Q: What does DFT-PBEsol give for SrRu2P2 (I4/mmm)?
A: The volume per atom is 17.8 A^3/atom.

Task: estimate the optB88-vdW result for WTiS2Te2 (P-6m2) (+2% uniaxial deformation along [11-20]).
Answer: volume per atom 22.5 A^3/atom

Task: estimate the HISS result for In3Pd2 (P-3m1) (-2% uniaxial deformation along [11-20]).
Answer: volume per atom 19.6 A^3/atom

Task: estimate the SevenNet-l3i5 (machine-learned potential) result for NiCo2Au3O6 (C2/m) (remark: not the ground state).
Answer: volume per atom 11.7 A^3/atom